How well do first-principles methods describe Ag2(NH3)4SO4 (P-421c)?

C33: calculated: r2SCAN+rVV10 58.7 GPa; r2SCAN+rVV10 and r2SCAN 58.7 GPa | measured: 42.57 GPa (single crystal, 293 K)
C44: calculated: r2SCAN+rVV10 10.3 GPa; r2SCAN+rVV10 and r2SCAN 10.2 GPa | measured: 7.9 GPa (single crystal, 293 K)
C13: calculated: r2SCAN+rVV10 26.3 GPa; r2SCAN+rVV10 and r2SCAN 26.3 GPa | measured: 18.3 GPa (single crystal, 293 K)
C11: calculated: r2SCAN+rVV10 and r2SCAN 40.7 GPa; r2SCAN+rVV10 40.8 GPa | measured: 34.09 GPa (single crystal, 293 K)
C66: calculated: r2SCAN+rVV10 13.1 GPa; r2SCAN+rVV10 and r2SCAN 13.1 GPa | measured: 11.6 GPa (single crystal, 293 K)
C12: calculated: r2SCAN+rVV10 and r2SCAN 22.4 GPa; r2SCAN+rVV10 22.3 GPa | measured: 18.96 GPa (single crystal, 293 K)
Density: calculated: r2SCAN+rVV10 2.89 g/cm³ | measured: 2.7695 g/cm³ (single crystal, 293 K)
Static dielectric constant: calculated: r2SCAN and r2SCAN+rVV10 5.39 | measured: 5.29 (single crystal, along c, 293 K)